Calculated properties

bare Ge(100), with buckled dimers (p(2×2)), surface Ge atom (bonded to 3 Ge, and to Mo of the adsorbate; 1.8 Å below the adsorbate-free surface's top heavy atom) beside the adsorbed product of the step MoO2Cl* → MoO2* + Cl* (earlier: MoO2Cl2 dissociates at its bond to Cl), coverage 0.78 per nm² | HSE06 ΔSCF on r2SCAN+rVV10 geometries (remark: its lab check passed, but had no case like this; a 3p hole stands in for the 3d one; the product may have lower forms) | Ge 3d5/2 BE (vs. E_vac of the adsorbate-free surface, one-point calibration to experiment): 33.55 eV | Ge 3d5/2 CLS relative to the substrate component: -0.27 eV
adsorbate-free Ti(0001), C atom (in CH3O; bonded to 3 H and O) of reacted MeOH (split into CH3O (on Ti) and H (on Ti)), coverage 0.84 per nm² | PBEsol ΔSCF on r2SCAN+rVV10 geometries (remark: not checked against measurements; other products may be lower) | core-level C 1s binding-energy shift (relative to C bonded to 3 H and O in gaseous MeOH, after adding the adsorbate-free surface's work function): -1.65 eV
amorphous Ga-Zn oxide (Ga:Zn = 1:2), O atom (bonded to 1 Ga and 3 Zn; 3.75 Å from the defect) at an O vacancy holding one H (charge -1; as H on metal; the missing O was bonded to 1 Ga and 3 Zn; nearest metals Zn at 1.8 Å, Zn at 1.9 Å, Ga at 2.3 Å, Zn at 2.4 Å and Zn at 3.3 Å) | LAK on r2SCAN geometries (remark: such values missed their lab check; a learned potential made the glass; metals trap two of the electrons, and in HSE06 such forms are almost never as stable as charge +1; includes a lasting rearrangement of the glass) | ¹⁷O QCC (C_Q): 2.59 MHz
wurtzite Al0.67Sc0.33N(0001) film sandwiched between Ti-terminated TiN(111) electrodes under short-circuit conditions, 8 cation planes thick, ordered alloy with zigzag chains of the rarer cation, rock-salt TiN strained to fit the film, abrupt single-domain model, with 1/3 N removed and 1/3 O added for each outermost cation at its top interface, at the bottom electrode | LDA on r2SCAN+rVV10 geometries (remark: the same calculation in r2SCAN+rVV10 missed its lab check; the electrode is strained by up to 5.6%; a band edge may be pinned at the Fermi level; includes any change in the interface's bonding) | change in electron Schottky barrier height on polarization reversal (P away from minus toward the electrode): -1.02 eV
scandium trialuminide (space group #221), L12 structure, in compression along [110], other stresses relaxed | r²SCAN (remark: past the first instability in r2SCAN) | separation r(Al–Al) of the neighboring atoms pulled apart most under compression to 30% strain: 2.982 angstrom
amorphous In-Ga-O with In:Ga = 1:1, O atom (bonded to 3 In and 1 Ga; 2.77 Å from the defect) at an O vacancy with one H 3.0 Å away (charge +1; as H on metal; the missing O was bonded to 2 In and 2 Ga; the metals nearest to the vacant site are In at 2.2 Å, Ga at 2.4 Å, Ga at 2.4 Å, In at 2.8 Å and Ga at 3.4 Å) | HSE06 on r2SCAN geometries (remark: such values missed their lab check; a learned potential made the glass) | ¹⁷O QCC (C_Q): 2.57 MHz
lateral Sn diffusion within the coincidence-lattice interface of Rh(111) on Ti-terminated TiN(111), matched at 16:13 surface cells, rotated by 13.9°, TiN strained by -0.4% and -0.4% | GGA-PBEsol (remark: the same calculation in r2SCAN missed its lab check; an idealized interface) | substitutional tin energy relative to the most stable tin state there: 0.00 eV
amorphous In-Zn-O with In:Zn = 1:2, Zn atom (neighbours O at 1.94, 1.95 and 1.96 Å; H at 1.78 Å; nearest metal Zn at 3.12 Å; 1.78 Å from the defect) at an O vacancy with two H 4.1 and 4.2 Å away (charge 0; as two H on metals; the missing O was bonded to 4 In; the metals nearest to the vacant site are In at 2.3 Å, In at 2.6 Å, In at 2.6 Å, In at 2.8 Å and Zn at 3.0 Å) | r2SCAN ΔSCF (remark: not checked against measurements; a learned potential made the glass) | Zn 2p XPS binding energy shift vs. the mean over Zn atoms in the defect-free film: 0.11 eV
gaseous W(NtBu)2(NMe2), name: bis(tert-butylimido)(dimethylamido)tungsten | G0W0@ωB97X-D3(BJ)//ωB97X-D3(BJ) (remark: not checked against measurements) | ionisation energy of occupied level 13, counted from the highest, degenerate levels grouped: 14.0 eV | ionisation energy of occupied level 14, counted from the highest, degenerate levels grouped: 14.9 eV | ionisation energy of occupied level 15, counted from the highest, degenerate levels grouped: 15.0 eV | ionisation energy of occupied level 16, counted from the highest, degenerate levels grouped: 15.4 eV | ionisation energy of occupied level 17, counted from the highest, degenerate levels grouped: 15.6 eV | ionisation energy of occupied level 18, counted from the highest, degenerate levels grouped: 16.0 eV
isolated Ir_ad on Ag(111) (biaxial tension, ε = 3%) | GGA-PBEsol (remark: the same calculation in r2SCAN+rVV10 missed its lab check on metal adatoms; functionals disagree on its spin) | E_b of the adatom relative to the free atom (negative = bound): -3.975 eV
gallium nitride, O–vacancy defect pair (O_N–Va_N), net spin 1 μB at charge +1 and 0 μB at charge 0 | r2SCAN + one-dimensional multiphonon theory with HSE06 coupling (remark: other routes probably dominate; such values missed their lab check badly, and real capture can be far faster) | direct non-radiative multiphonon capture cross-section for holes at 300 K, defect initially in charge state 0: 3.4e-21 cm²
aluminum nitride, C–Ca defect pair (C_N–Ca_Al), charge -1, spin 1/2, about C3v symmetry, nucleus: Al with 4 N at 1.90 to 1.93 Å, 2.67 Å from the atom with the most spin | HSE (remark: the isotropic part lacks core polarization) | ²⁷Al Fermi contact coupling A_iso: -12.5 MHz | ²⁷Al anisotropic hyperfine constant b (A∥ = a + 2b): 1.05 MHz